Computed values

Task: estimate the LAK on r²SCAN geometries result for a Ga atom (bonded to 5 O; 3.68 Å from the defect) at an O vacancy holding one H (charge -1; as H on metal; the missing O was bonded to 1 In and 2 Ga; nearest metals Ga at 1.7 Å, In at 1.9 Å, Ga at 2.1 Å, Ga at 3.1 Å and Ga at 3.6 Å) in amorphous In-Ga-O with In:Ga = 1:5 (remark: such values missed their lab check; a learned potential made the glass; metals trap two of the electrons, and in HSE06 such forms are almost never as stable as charge +1).
Answer: ⁷¹Ga quadrupole coupling constant (C_Q) -12.4 MHz

Q: What does HSE06 on r²SCAN geometries give for a Ga atom (bonded to 5 O; to 4 O without the defect; 3.40 Å from the defect) at an O vacancy (charge +2; the missing O was bonded to 2 Ga and 1 Zn; nearest metals Zn at 2.2 Å, Ga at 2.9 Å, Ga at 3.4 Å, Ga at 3.4 Å and Zn at 3.4 Å) in amorphous Ga-Zn oxide (Ga:Zn = 2:1) (remark: such values missed their lab check; a learned potential made the glass; includes a lasting rearrangement of the glass; the sign means little, as η is near 1)?
A: The ⁷¹Ga quadrupole coupling constant (C_Q) is -8.8 MHz.

Q: What does LAK on r²SCAN geometries give for a Ga atom (bonded to 4 O; 3.92 Å from the defect) at an O vacancy with one H 3.9 Å away (charge +1; as H on metal; the missing O was bonded to 3 Ga; the metals nearest to the vacant site are Ga at 1.8 Å, Ga at 2.1 Å, Ga at 2.4 Å, Ga at 2.9 Å and Ga at 3.2 Å) in amorphous Ga-Zn oxide (Ga:Zn = 5:1) (remark: such values missed their lab check; a learned potential made the glass)?
A: The ⁷¹Ga quadrupole coupling constant (C_Q) is -19.8 MHz.

Q: What does LAK on r²SCAN geometries give for a Ga atom (bonded to 4 O; 3.63 Å from the defect) at an O vacancy holding two H (charge 0; as two H on metals; the missing O was bonded to 1 In, 1 Ga and 2 Zn; nearest metals Zn at 1.9 Å, Zn at 2.0 Å, In at 2.2 Å, Ga at 2.3 Å and Ga at 3.6 Å) in amorphous In-Ga-Zn-O (In:Ga:Zn = 1:4:1) (remark: such values missed their lab check; a learned potential made the glass; includes a lasting rearrangement of the glass)?
A: The ⁷¹Ga quadrupole coupling constant (C_Q) is 24.5 MHz.

Q: What does LAK on r²SCAN geometries give for a Ga atom (bonded to 5 O at 1.86 to 2.02 Å) in Ga2O3 (amorphous) (melt-quench model no. 6, without defects) (remark: such values missed their lab check; a learned potential made the glass)?
A: The ⁷¹Ga quadrupole coupling constant (C_Q) is -12.0 MHz.

Task: estimate the r2SCAN result for a Ga atom (bonded to 6 O; 3.77 Å from the defect) at an O vacancy holding one H (charge +1; as H on metal; the missing O was bonded to 1 In and 2 Ga; nearest metals Ga at 1.8 Å, Ga at 1.9 Å, In at 2.1 Å, Ga at 3.0 Å and Ga at 3.3 Å) in amorphous In-Ga-O with In:Ga = 1:2 (remark: such values missed their lab check; a learned potential made the glass).
Answer: ⁷¹Ga quadrupole coupling constant (C_Q) 5.7 MHz and asymmetry parameter η of the electric field gradient tensor 0.80